Computed values

Calculations on the reaction BF* → B* + F* on Mo(321) with harmonic transition-state theory on RPBE//rev-vdW-DF2 yield a log10 of the forward rate coefficient in s⁻¹ at 200 °C of 5.4, a log10 of the forward rate coefficient in s⁻¹ at 300 °C of 6.6, a log10 of the forward rate coefficient in s⁻¹ at 400 °C of 7.5 and a log10 of the backward rate constant in site⁻¹ s⁻¹ at 300 °C and unit coverages of 3.1.

With HSE06 on r²SCAN+rVV10 geometries, we obtain for lutetium-doped Ga<sub>0.75</sub>Sc<sub>0.25</sub>N, hexagonal BN-like polymorph with planarity enforced, 8.33% cation-site doping (stress-free, one quasi-random Ga32Sc12Lu4N48 cell) (remark: not checked against measurements) a ΔE relative to wurtzite of 222.6 meV per formula unit.

Calculations on an O atom (bonded to 3 Ga; 2.73 Å from the defect) at an O vacancy holding one H (charge -1; as H on metal; the missing O was bonded to 1 In and 2 Ga; nearest metals Ga at 1.9 Å, Ga at 2.0 Å, In at 2.2 Å, In at 3.1 Å and Ga at 3.2 Å) in amorphous ternary oxide containing indium and gallium in a mole ratio of 1 to 1 with r2SCAN (remark: such values missed their lab check; a learned potential made the glass; it may ionize in a larger cell; metals trap two of the electrons, and in HSE06 such forms are almost never as stable as charge +1) yield a ¹⁷O C_Q of 4.33 MHz and an EFG asymmetry parameter η of 0.43.

Calculations on the band of the skeletal bend at Hf bonded to F and six O (mixed with the W-O stretch of O bonded to three Hf and W; the highest in wavenumber of 4 such; one mode per cell) at the reacting site after the step O-H* + WF6 → O-WF5* + HF on hydroxyl-terminated monoclinic HfO<sub>2</sub>(-111) with 2.3 terminal and 2.3 bridged OH per nm² (1.3 nm² cell) with r²SCAN+rVV10 (remark: not checked against measurements; the product may have lower forms) yield an infrared intensity per cell for polarization perpendicular to the surface of 110 km/mol.

With r²SCAN+rVV10, we obtain for the band of the symmetric C-H stretch of CH3 bonded to N (2 modes per cell) at the reacting site after the step O-Hf(C5H5)(NMe2)2* → O-HfH(C5H5)(NMe2)* + MeN=CH2 (earlier: HfCp(NMe2)3 binds at O-H and loses NMe2 as HNMe2) on α-cristobalite SiO<sub>2</sub>(101) with a single-silanol density of 4.9 nm⁻² (1.6 nm² cell) (remark: the product may have lower forms) an average length of the bonds undergoing the stretching vibration of 1.099 Å and a bond-projected interatomic force constant in Cartesian coordinates of 28.1 eV/Å².

Calculations on an individual Rh atom on an uncovered MgO(100) substrate with PBEsol (remark: the same calculation in r2SCAN+rVV10 missed its lab check on barriers) yield a minimum activation energy for surface diffusion by hopping of 0.128 eV.

Calculations on the reaction Si-O + HCl → Si-Cl + H-O of one molecule with one Si-O bond in fluorosilicate glass (SiOF) with 7 atomic percent fluorine (model composition Si<sub>36</sub>F<sub>8</sub>O<sub>68</sub>) (at one 1.6 Å bond picked as typical, with the attacked Si bonded to 3 O and 1 F, and the leaving O to 2 Si at an angle of 136° to the bond) with r²SCAN+rVV10 (remark: the glass is a bond-switching model) yield a zero-point shift in the energy of the molecular precursor state at the bond (free gas and empty glass as reference) of 0.08 eV and a reaction-energy zero-point correction ΔZPE (free gas and pristine glass as reference) of 0.13 eV.

Calculations on a 5-atom Sb nanocluster on the CH<sub>3</sub>-capped Si(111) surface, one CH<sub>3</sub> per top Si atom (lowest form found, unreacted with the surface) with r²SCAN+rVV10 (remark: this method missed its lab check) yield an E<sub>b</sub> = [n E<sub>adatom</sub>/slab − E<sub>cluster</sub>/slab − (n − 1) E<sub>slab</sub>]/n of 2.07 eV, a single-atom removal energy, referenced to an isolated adatom on the surface of 1.47 eV, a per-atom atomization energy of the supported cluster, to free atoms and the bare surface of 2.22 eV and a fragmentation energy into adsorbed clusters of 3 and 2 atoms of 2.43 eV.

Calculations on B bound to the Ru vacancy in intermetallic RuAl (Pm-3m, #221) (B next to 7 Ru and 1 Al, one Al atom moved from its own site to a site of Ru, including the vacancy's formation, B taken from B2H6 with release of H2, removed Ru referred to the pure element) with RPBE on rescaled r²SCAN geometries (remark: not checked against measurements) yield an energy of solution ΔE<sub>sol</sub> (ZPE not included) of 1.96 eV and a solution energy including r2SCAN zero-point energy of 1.58 eV.

With PBEsol ΔSCF on HSE06 geometries, we obtain for the mean line of the regular Si atoms inside the amorphous SiO2 on the channel's lower face in a stack of film of ZrO<sub>2</sub> on SiO<sub>2</sub>-covered Si(001) (remark: one small model of the interface; the frozen core made Si's shifts 12% too large in test molecules; includes this model's interface dipole) a Si 2p binding energy shift relative to the average inside the Si layer of 3.58 eV.

With transition-state theory on RPBE with r²SCAN+rVV10's prefactor, we obtain for a Cr adatom on Ir(111) (remark: the same calculation in r2SCAN+rVV10 missed its lab check on barriers) an adatom hop rate per path along the easy diffusion direction at 25 °C of 1.8e+09 s⁻¹, an adatom hop rate per path along the easy diffusion direction at 100 °C of 7.8e+09 s⁻¹, an adatom hop rate per path along the easy diffusion direction at 250 °C of 4e+10 s⁻¹ and an adatom hop rate per path along the easy diffusion direction at 400 °C of 1e+11 s⁻¹.

Calculations on an In atom (neighbours O at 2.04, 2.05, 2.09 and 2.09 Å; nearest metal Ga at 2.83 Å; 4.62 Å from the defect) at an O vacancy holding one H (charge 0; as H on metal; the missing O was bonded to 2 Ga and 1 Zn; nearest metals Ga at 1.7 Å, Zn at 2.0 Å, Ga at 2.8 Å, Ga at 3.3 Å and Ga at 3.3 Å) in amorphous In-Ga-Zn oxide (In:Ga:Zn = 1:3:2) with LAK on r²SCAN geometries (remark: not checked against measurements; a learned potential made the glass; it may ionize in a larger cell; the isotropic part lacks core polarization; this form is never the stable one in HSE06) yield an isotropic hyperfine parameter a for In-115 of 174 MHz, a weakest principal hyperfine coupling to the indium-115 nucleus of 159 MHz, an A<sub>mid</sub>(¹¹⁵In) (hyperfine principal value of intermediate magnitude) of 165 MHz and a principal ¹¹⁵In hyperfine coupling constant of greatest magnitude of 200 MHz.

With HSE06 (relaxed in HSE06), we obtain for an interstitial N<sub>2</sub> molecule in 2:3:1 amorphous In-Ga-Zn oxide (ratio In:Ga:Zn) (Fermi level at the conduction band minimum, against N2 gas) (remark: a learned potential made the glass; not checked against measurements; without dispersion) a standard deviation among sites neighboring voids of the formation energy of the defect with charge 0 of 0.50 eV.

With LAK ΔSCF on r²SCAN geometries, we obtain for an O atom (of a hydroxyl; neighbours Ga at 1.86 Å (which has 4 O), Zn at 2.14 Å (5 O); H at 0.979 Å; 0.98 Å from the defect) at interstitial H (charge -1; as a hydroxyl; nearest metals Ga at 2.3 Å, Zn at 2.5 Å, Zn at 2.8 Å, Zn at 2.9 Å and Zn at 3.0 Å) in amorphous ternary oxide containing gallium and zinc in a mole ratio of 1 to 1 (remark: a learned potential made the glass; metals trap two of the electrons, and in HSE06 such forms are almost never as stable as charge +1; includes a lasting rearrangement of the glass; without the cell's charged background, about 0.2 eV higher per unit of positive charge) a XPS chemical shift ΔE<sub>b</sub> of the O 1s level relative to its mean in the defect-free film of 1.14 eV.

With CCSD(T)//ωB97X-D3(BJ), we obtain for gaseous AlMe2I (name: iododimethylaluminium) a vertical ionization potential of 9.47 eV and an adiabatic IP of 9.10 eV.

Calculations on the elementary step HCOOH* → HCOO* + H* on EtCp-covered Ru(0001) (1.9 EtCp nm⁻²) (1.59 nm² cell) with rev-vdW-DF2 (remark: this method missed its lab check on clean surfaces' barriers) yield a forward barrier E<sub>a</sub>,fwd, referenced to the adsorbed reactant of 0.14 eV and an activation energy of the reverse reaction from the separately adsorbed products of 1.46 eV.

Calculations on the second transition state in the aqueous oxidation of the Si-H bond of SiH2(GeH3)-H (a cluster model of SiGe) by HO2⁻ (3 further explicit waters, etchant at 1 mol/L, multistep oxidation; at this point: H-O forms, Si-H breaks, O-O breaks and H transfer) with B3LYP-D4/C-PCM yield a Si–H(leaving group) distance of 1.624 Å and an absolute value of the imaginary frequency of 675 cm⁻¹.

With r2SCAN, we obtain for an O atom (bonded to 1 In and 2 Ga at 1.89 to 2.15 Å) in underdense amorphous InGaZnO<sub>4</sub> of density 4.75 g/cm³ (defect-free, quenched sample 2) (remark: such values missed their lab check; a learned potential made the glass) a ¹⁷O C_Q of 4.02 MHz and an EFG asymmetry parameter η of 0.69.

With r²SCAN with HSE06 band edges, we obtain for an As interstitial defect in Si<sub>2</sub>ON<sub>2</sub> (Cmc2<sub>1</sub>, #36) (with the pure elements as reservoirs) (remark: a lower state may be missing; not checked against measurements) a defect formation energy at mid-gap of 5.49 eV and a most stable charge state with the Fermi level at midgap of 1 e.

Calculations on the reaction Ta(CH3)2Cl2* → Ta(CH3)2Cl* + Cl* on Si-terminated TaSi2(10-12) with RPBE//rev-vdW-DF2 (remark: this method puts whole depositions too far uphill; the surface itself rearranges) yield a reaction energy with each species adsorbed separately of -0.68 eV.

Calculations on CH<sub>2</sub>OH adsorbed on the silicon-terminated (021) face of the C49 polymorph of TiSi<sub>2</sub> (a axis shortest, b axis longest) with r²SCAN+rVV10//rev-vdW-DF2 (remark: the same calculation in rev-vdW-DF2 missed its lab check) yield an E<sub>form</sub> (ref. CH<sub>4</sub>(g), H<sub>2</sub>O(g), H<sub>2</sub>(g)) of 0.47 eV.

Calculations on gaseous Hf(NMe2)3(NEtMe) (name: tris(dimethylamido)(ethylmethylamido)hafnium) with ωB97M-V//ωB97X-D3(BJ) (remark: not checked against measurements; the ion is at best metastable) yield an adiabatic electron affinity of -0.72 eV and a vertical electron detachment energy of the anion of 0.42 eV.

Calculations on an isolated slab with 8 metal-atom layers built from bulk P21/c Hf<sub>0.5</sub>Zr<sub>0.5</sub>O<sub>2</sub> in the (011) orientation (Hf and Zr in alternate planes, with 4 H2O taken up on each face per 38 Å² cell) with r²SCAN on r²SCAN+rVV10 geometries (remark: the same calculation in r2SCAN+rVV10 missed its lab check) yield a surface formation energy (mean of both faces, relative to the crystal and free H2O at 0 K) of -0.53 J m-2 and an adsorption energy per H<sub>2</sub>O relative to the bare film (negative if favorable) of -1.289 eV.

With r2SCAN, we obtain for N-site As next to a H interstitial defect in wurtzite GaN (charge +1, Cs symmetry, local vibrational mode: the highest of 4, mainly a stretch of N-H) (remark: the neighbours' giving way would lower it by roughly 2%) an anharmonic fundamental frequency in the independent-mode approximation of 2896 cm⁻¹, a first overtone ν<sub>02</sub> (anharmonic) of 5535 cm⁻¹, an anharmonic fundamental frequency with H replaced by D of 2164 cm⁻¹, an anharmonic isotopic frequency ratio ν_H/ν<sub>D</sub> of 1.338 and a relative anharmonic shift from the harmonic wavenumber of -7.7 %.